In2Al2AsSb3 (space group Pm) by PET-OMAD-S (machine-learned potential) → incompressibility 49 GPa
Ta3CP2 (space group R32) by PBE → incompressibility 221 GPa
InAlSb2 (space group I-42d) by PBE+D3(BJ) → incompressibility 48 GPa
HfZrSi2 (space group P21/m) by PET-OMat-S (machine-learned potential) → incompressibility 144 GPa
Mg3ZnSi4N8 (space group P1) by PET-OMAD-S (machine-learned potential) → incompressibility 178 GPa
Ga4AlSb2As3 (space group Cm) by MACE-MPA-0 (machine-learned potential) → incompressibility 55 GPa
Sn3N4 (space group P31c) by SevenNet-0+D3(BJ) (machine-learned potential) → incompressibility 96 GPa [experiment: Sn3N4 (γ, spinel, Fd-3m): bulk modulus 149 GPa (equation of state)]
Ga4Al4N4As3P (space group R3m) by MACE-MPA-0 (machine-learned potential) → incompressibility 86 GPa